Simulation summary

We ran hybrid DFT (HSE06) on Sb3O4F7 [P2_1/m] and found that its calculated E_g^dir is 3.52 eV and its calculated energy gap including spin-orbit interaction is 3.20 eV.